PBE run on Hf3ScGa2Al2 (space group C2/m) finished: E_f = -0.38 eV/atom
PBEsol run on NiAs-type PV finished: E_f = -0.92 eV/atom [experiment: formation enthalpy = -255.2 kJ/mol (298 K, relative to red phosphorus)]
PBE run on CW (space group Cmcm) (remark: doubtful: it includes the strain energy of another functional's geometry) finished: E_f = 0.35 eV/atom [experiment: CW (P-6m2): formation enthalpy = -0.1973 eV/atom (298 K)]
PBE+D3(BJ) run on Bi4S3Te3 (space group Cm), sheet, 1 layer finished: E_f = -0.24 eV/atom
SevenNet-l3i5 (machine-learned potential) run on Ni₂S₂Tl (space group I4/mmm) finished: E_f = -0.34 eV/atom
SevenNet-l3i5 (machine-learned potential) run on Br₆Cl₆KRb₃Se₂ (space group R3m) (remark: doubtful: it includes the strain energy of another functional's geometry) finished: E_f = -1.07 eV/atom
PBE run on CaF₈Mg₃ (space group Pm3̄m) (remark: doubtful: it includes the strain energy of another functional's geometry) finished: E_f = -3.51 eV/atom
WC run on TiRh (space group P-6m2) (remark: doubtful: it includes the strain energy of another functional's geometry) finished: E_f = -0.46 eV/atom [experiment: TiRh (phase not stated): formation enthalpy = -143 kJ/mol (calorimetry at 1400 K, high-temperature mixing calorimetry)]